Calculated properties

compound; space group; case; method; remark; result
CsRbAs2O5; P1; -; WC; -; electron effective mass m* 1.22 m_0
CsNa2PSe4; I-42m; -; HSE06; -; calculated band gap E_g 2.91 eV
Mg8Al; I4/mmm; -; PBEsol; -; "ρ_calc 1.880 g/cc; mean NN distance 3.069 Å; lattice parameter a 9.392 Å; lattice parameter c 4.435 Å; avg. NN distance at the Mg site (12 neighbors) 3.138 Å"
Pb2Hg2SSe3; Cm; -; MACE-MPA-0 (machine-learned potential); "doubtful: it relaxed to a cell whose proportions differ from the given one's by over 8%; without LO-TO splitting"; ω_max(Γ) 219 cm⁻¹
InB3AsSb3; Amm2; -; PBEsol+D3(BJ); doubtful: it includes the strain energy of another functional's geometry; E_f 0.39 eV per atom
Zr3NbTi2Ge4; Amm2; -1.6% equibiaxial strain in (100); PBEsol; -; "mean density of states in a window of roughly ±0.2 eV centred on E_F 0.853 states/eV per atom; strain-induced change in total energy 7.264 meV/atom; mean biaxial stress (tension positive) -4.175 GPa"
V2NiRu7Si6; Fmm2; -0.75% biaxial strain in the (001) plane; r2SCAN; -; "maximum distance from V to its first-shell neighbors 3.031 Å; strain perpendicular to the (001) plane 0.705 %"
Fe5Ge; P-3m1; -; PET-OMat-S (machine-learned potential); -; atomic volume 11.7 A^3/atom
InB4P2As3; Imm2; -; GFN1-xTB (tight binding); "doubtful: it relaxed to a cell whose proportions differ from the given one's by over 8%; without LO-TO splitting"; ω_max(Γ) 763 cm⁻¹
Co2PtIr2Al3; Pmm2; -; PBEsol; -; calculated band gap E_g 0.00 eV
L21 TiCo2Ga; -; -; GAM; -; "C12 118.7 GPa; C44 139.4 GPa; max. atomic spin moment m_s 0.738 μ_B; VRH Poisson's ratio 0.235; polycrystalline P-wave velocity 6.286 km/s; shear sound speed (polycrystalline) 3.698 km/s"
AgMnSnSe4; Imma; -; PBEsol; -; "polycrystalline P-wave velocity 3.746 km/s; shear sound speed (polycrystalline) 1.834 km/s; θ_D from elastic constants 216.0 K"